Calculated properties

With MVS, we obtain for Tl3H2F (I4/mmm) a m$_{e}$* of 0.34 m_e.

Calculations on RbAsS2 (Cc) with DFT-r2SCAN yield a m$_{e}$* of 1.51 m_e.

With DFT-PBEsol, we obtain for MgB2Se2S2 (Cm) a m$_{e}$* of 0.54 m_e.

Calculations on K3VO4 (Imm2) with HISS yield a m$_{e}$* of 0.71 m_e.

With DFT-PBEsol, we obtain for TlK<sub>2</sub>RbBr<sub>4</sub> (#10) a m$_{e}$* of 0.56 m_e.

Calculations on CdHg$_{4}$Te$_{5}$ (R3m, no. 160) with HISS yield a m$_{e}$* of 0.03 m_e. In the lab, Hg0.8Cd0.2Te (alloy, F-43m) shows an electron mass of 0.047 m_e (3.4e+18 carriers per cm³, 300 K, at Fermi level, degenerate n-type, transverse magnetic field thermopower).

Calculations on KAgAlGaS$_{4}$ (I$\bar{4}$, no. 82) with DFT-HSE06 yield a m$_{e}$* of 0.26 m_e.

Calculations on AgAlSiO$_{4}$ (I$\bar{4}$, no. 82) with DFT-PBEsol yield a m$_{e}$* of 0.43 m_e.

Calculations on Pb4CdS5 (I4) with DFT (LDA) (remark: doubtful) yield a m$_{e}$* of 0.19 m_e.

With HSE12, we obtain for ordered MgS<sub>0.25</sub>Se<sub>0.25</sub>Te<sub>0.5</sub> (#156) a m$_{e}$* of 0.24 m_e.

Calculations on Al$_{5}$P$_{3}$As$_{2}$ (R3m, no. 160) with DFT-r2SCAN yield a m$_{e}$* of 0.32 m_e.

Calculations on NaAlSiSe4 (I-4) with DFT-r2SCAN yield a m$_{e}$* of 0.76 m_e.

Calculations on Ca$_{2}$TaNO$_{3}$ (Cmcm, no. 63) with DFT-PBEsol yield a m$_{e}$* of 0.27 m_e.

Calculations on RbAuSe (Cmcm) (on the lattice of CsAuSe) with MS2 yield a m$_{e}$* of 0.46 m_e.

Calculations on Rb$_{4}$HIBr$_{2}$ (P2/m, no. 10) with r²SCAN+rVV10 yield a m$_{e}$* of 0.91 m_e.

Calculations on HfZr$_{2}$S$_{2}$Se$_{4}$ (P3m1, no. 156) with rVV10 yield a m$_{e}$* of 0.53 m_e.